Formula & Symmetry & Case & Method & Result \\
\hline
Sn4Ge4TeSSe6 & Pm & - & SevenNet-l3i5 (machine-learned potential) & Debye temperature from elastic constants 167.5 K \\
MgAg2GeTe4 & I-42m & (100) surface, 15.8 Å film & GGA-PBEsol & calculated band gap E$_g$ 0.4 eV \\
Rb$_2$TeO$_2$F$_4$(101) surface & #87 & 20.4 Å film & HSE & calculated min. direct gap 5.385 eV \\
SnCd$_2$S$_2$Se(11$\bar{2}$0) surface & #156 & 4.0 Å film & WC & ionization potential 5.5 eV \\
Zn$_2$MgS$_2$Se(100) surface & #44 & 9.7 Å film & r²SCAN & calculated min. direct gap 2.884 eV \\
Ga$_3$Ta$_2$Hf$_3$ & #193 & - & r2SCAN+SOC & near-Fermi-level density of states (DOS, window half-width ≈ 0.4 eV) 0.505 states/eV per atom \\
Ni$_4$PdTi & #216 & neutral Ti antisite on the Pd site, 24-atom cell & r2SCAN+rVV10 & near-Fermi-level density of states (DOS, window half-width ≈ 0.4 eV) 0.863 states/eV per atom \\
Hg$_3$MgS$_3$Se & #160 & - & GGA-PBEsol & calculated band gap E$_g$ 0.0 eV \\